compound & symmetry & system & theory & remark & result \\
\hline
silver metavanadate (AgVO$_{3}$) & No. 148 & - & LDA & - & hole conductivity effective mass (directional harmonic mean) 1.865 m_e \\
Fr2NiF6 & Fm-3m & +1.5% biaxial strain in the (001) plane & HSE06 & doubtful & hole conductivity effective mass (directional harmonic mean) 2.835 m_e \\
C$_{3}$H$_{5}$N$_{9}$ & No. 2 & -2% (001) biaxial strain & r2SCAN+D3(BJ) & doubtful & hole conductivity effective mass (directional harmonic mean) 5.303 m_e \\
ZrTi$_{2}$GeO$_{8}$ & No. 8 & at 10 GPa & r2SCAN & doubtful & hole conductivity effective mass (directional harmonic mean) 4.051 m_e \\
Mg$_{2}$ScVO$_{6}$ & No. 146 & - & r2SCAN & doubtful & hole conductivity effective mass (directional harmonic mean) 3.312 m_e \\
ZnPb$_{2}$S$_{2}$Se & No. 5 & - & r2SCAN & - & hole conductivity effective mass (directional harmonic mean) 0.335 m_e \\
YZnPSe & No. 166 & - & LDA & - & hole conductivity effective mass (directional harmonic mean) 0.695 m_e \\
bismuth selenoiodide (BiSeI) & No. 11 & -1% (100) biaxial strain & r2SCAN+D3(BJ) & - & hole conductivity effective mass (directional harmonic mean) 2.125 m_e; strain energy E$_{s}$ 0.962 meV/atom; average in-plane stress (σ$_{xx}$ + σ$_{yy}$)/2 (tensile > 0) -0.419 GPa \\
Cd4GeSiO8 & P2/m & +2.4% biaxial strain in the (010) plane & GLLB-SC & - & hole conductivity effective mass (directional harmonic mean) 1.839 m_e \\
LaZrNbO$_{6}$ & No. 163 & at the lattice parameters of LaTiNbO$_{6}$ & PBEsol & - & hole conductivity effective mass (directional harmonic mean) 0.950 m_e; VRH shear modulus G 51.06 GPa; Young's modulus E in the Hill approximation 140.0 GPa; single-crystal elastic constant C11 311.3 GPa; single-crystal elastic constant C12 199.3 GPa \\
CaPb2Te3 & Immm & -1% uniaxial strain along [010] & r2SCAN & - & hole conductivity effective mass (directional harmonic mean) 0.183 m_e; strain energy E$_{s}$ 1.210 meV/atom; uniaxial stress (tension positive) -1.121 GPa \\
Mg$_{3}$Cd$_{2}$HgSe$_{6}$ & No. 156 & - & TASK & - & hole conductivity effective mass (directional harmonic mean) 0.460 m_e \\
scheelite-type potassium pertechnetate & - & - & PBEsol & doubtful & hole conductivity effective mass (directional harmonic mean) 4.939 m_e \\
Ti3Pt2NiSi3 & Imm2 & - & PBEsol & - & hole conductivity effective mass (directional harmonic mean) 1.388 m_e \\
Cu3AgHf2S4Se2 & P1 & - & LDA & - & hole conductivity effective mass (directional harmonic mean) 0.787 m_e \\
Be$_{2}$Mg$_{3}$Se$_{2}$Te$_{3}$ & No. 160 & (0001)-plane biaxial strain: +2%, cell clamped out of plane & PBEsol & - & hole conductivity effective mass (directional harmonic mean) 0.451 m_e; strain energy E$_{s}$ 6.203 meV/atom; average in-plane stress (σ$_{xx}$ + σ$_{yy}$)/2 (tensile > 0) 1.874 GPa \\